First-principles data

[vdW-DF] trigonal ZnMgO2 (P3m1), neutral magnesium vacancy (site 3 of 3), 36-atom cell: calculated largest energy gap near the Fermi level = 2.032 eV, calculated energy of the lowest unoccupied state relative to the highest occupied state = 0.000 eV [lab value: Mg0.5Zn0.5O (alloy): band gap 4.5 eV (film)]
[PBE+D3(BJ)] MgGeBr6 (R3), sheet, 2 layers: ⟨d_NN⟩ = 2.534 angstrom, thickness t measured between outermost atomic centres = 9.159 angstrom, average interlayer spacing = 6.200 angstrom
[LDA] trigonal Al2InNP2(11-20) surface (P3m1), 5.6 Å film: ionization potential = 5.21 eV
[PET-OMat-S (machine-learned potential)] Mg4P2Se (P4/mmm), neutral P vacancy, 28-atom cell, from the pure elements: formation enthalpy = 0.52 eV
[PBE+D3(BJ)] ZrTe2 (P-3m1), sheet, 1 layer: formation energy from the elements = -0.74 eV per atom
[GGA-PBEsol] rhombohedral NiPtFeMn(11-20) surface (R3m), 6.7 Å film (remark: not the ground state): ⟨d_NN⟩ = 2.446 angstrom, separation of the film's two opposite outermost atomic planes = 5.646 angstrom, minimum distance between any two atoms = 2.336 angstrom
[GGA-PBEsol] PtSn4-type Sn4Ir(0 0 1) surface, 9.5 Å film: γ_surf = 1.08 J/m^2
[GGA-PBE] trigonal PtTe2 (platinum ditelluride) (P-3m1), (11-20)-oriented surface, 10.1 Å film (remark: doubtful): DOS within ~0.2 eV of E_F = 0.414 states/eV per atom
[HSE06@PBE] alpha-cristobalite silica(0 0 1) surface (P4_12_12), 5.2 Å film: electron affinity χ = 3.93 eV [lab value: SiO2 (amorphous): electron affinity 0.9 eV (300 K, approximate)]
[GGA-PBE] monoclinic Ge2Sc2Te5 (Cm): formation energy from the elements = -0.68 eV per atom
[LDA] trigonal Zn3Cd2MgO6 (P3m1), neutral oxygen vacancy (site 2 of 6), 36-atom cell: calculated largest energy gap near the Fermi level = 0.564 eV, calculated energy of the lowest unoccupied state relative to the highest occupied state = 0.564 eV
[GGA-PBE] orthorhombic VTiSi4(1 1 0) surface (F222), 6.1 Å film: γ_surf = 2.34 J/m^2
[WC] orthorhombic CaBaF2Cl2 (Imma): m_e* = 0.52 m_e
[LDA] tetragonal Pb4AuRh(1 0 0) surface (I422), 10.7 Å film: DOS within ~0.2 eV of E_F = 0.544 states/eV per atom
[optB88-vdW] B2 iron rhodium(1 1 0) surface (Pm-3m), 8.5 Å film: magnetic moment = 2.10 Bohr magnetons per atom
[PET-OMat-S (machine-learned potential)] Ta4NbVC4 (C2/m): bulk modulus = 250 GPa